DFT results

At the HSE06 hybrid DFT level, hexagonal ordered CaS0.5Se0.5 (#187) shows a computed smallest direct gap of 3.776 eV.

According to optB86b-vdW, GaAl (Cmmm) has a formation energy of 0.1 eV per atom.

At the DFT (PBEsol) level, rhombohedral Al8P4Sb3As (#160) ((0001) plane strained biaxially by -4.5%) shows an energy relative to the unstrained cell of 47.06 meV/atom and a mean in-plane stress, positive in tension of -7.133 GPa.

According to DFT (PBEsol), trigonal Co2Ni2TiGe (#156) (5 GPa) has a computed band gap of 0.0 eV.

In experiments on CdTe (F-43m), the band gap is 1.56 eV (bulk). According to revPBE, CdTe has a computed band gap of 0.9 eV.

At the PBE+D3(BJ) level, ScB5P6 (P-62m) shows a formation energy of 0.2 eV per atom.

According to DFT-LDA, orthorhombic MnFeSeTe (#25) has a net magnetic moment of 0.9 μB per atom.

According to PBE0, monoclinic CdMnS2 (#8) has a net magnetic moment of 0.0 μB per atom.